Calculated properties

crystal	space group	case	functional	remark	quadrupole coupling eQVzz/h of ⁶⁹Ga [MHz]
wurtzite GaN	P63mc	Mn on Ga's site next to Si on Ga's site, charge +1, spin 2, about Cs symmetry, nucleus: Ga with 4 N at 1.94 to 1.95 Å, 3.2 Å from the atom with the most spin, mean of 2 alike	r2SCAN on HSE06 geometries	the sign means little, as η is near 1	4.05